Calculations on AgFeC₂O₆ (R-3, no. 148) with r2SCAN meta-GGA (remark: not the ground state; doubtful) yield an electron effective mass m* of 2.07 mₑ.
With TPSS, we obtain for cubic CaZrO3 (Pm-3m) an electron effective mass m* of 0.52 mₑ.
With DFT (PBEsol), we obtain for TlAlTe2 (I4/mcm) an electron effective mass m* of 0.35 mₑ.
Calculations on SiCO₄ (C222₁, no. 20) (15 GPa) with DFT (PBE) yield an electron effective mass m* of 1.26 mₑ.
With DFT (PBE), we obtain for H₄NF-I an electron effective mass m* of 0.63 mₑ.
Calculations on CdZnTe2 (P3m1) (+1.5% biaxial strain in the (0001) plane) with DFT (PBE) yield an electron effective mass m* of 0.06 mₑ.
Calculations on demicheleite-(I) (BiSI) ([100] axis strained uniaxially by -4.5%) with DFT-LDA (remark: doubtful: it relaxed to a cell whose proportions differ from the given one's by over 8%) yield an electron effective mass m* of 0.26 mₑ.
With DFT-LDA, we obtain for SnSb2O6 (R3) (+0.5% uniaxial strain along [11-20]) an electron effective mass m* of 1.35 mₑ.